{"formula": "Ga3As2Sb", "sg": "P3m1, No. 156", "case": "(11-20) surface plane, 4.1 Å thick", "xc": "HSE06", "ionization energy [eV]": 5.5}
{"formula": "low quartz (SiO2)", "case": "(0001) surface plane, 12.7 Å thick", "xc": "HSE06@PBE", "ionization energy [eV]": 9.8, "observed": "SiO2 (amorphous): ionisation energy = 9.4 eV"}
{"formula": "CdTeMoO6", "sg": "P-42_1m, No. 113", "case": "ultrathin sheet, 1-layer", "xc": "r2SCAN+D3(BJ)", "ionization energy [eV]": 8.3}
{"formula": "LiVOS", "sg": "R3m, No. 160", "case": "(11-20) surface plane, 4.4 Å thick", "xc": "PBEsol", "remark": "doubtful: the cells may differ in a second way, such as a distortion that only some of them made, so their differences needn't come from the stated change", "ionization energy [eV]": 3.9}
{"formula": "GeS2", "sg": "P4_2/nmc, No. 137", "case": "ultrathin sheet, 1-layer", "xc": "PBE+D3(BJ)", "ionization energy [eV]": 5.6}
{"formula": "ordered Ga0.4Al0.6P0.4As0.6", "sg": "Imm2, No. 44", "case": "(1 0 0) surface plane, 4.0 Å thick", "xc": "HSE06@PBE", "ionization energy [eV]": 6.1}
{"formula": "ordered KCl0.6Br0.4", "sg": "C2/m, No. 12", "case": "(1 0 0) surface plane, 19.9 Å thick", "xc": "HSE06@PBE", "ionization energy [eV]": 7.3}
{"formula": "SnSSe", "case": "neutral S vacancy in a sheet, 36-atom cell", "xc": "HSE06@PBE", "remark": "doubtful", "ionization energy [eV]": 5.9}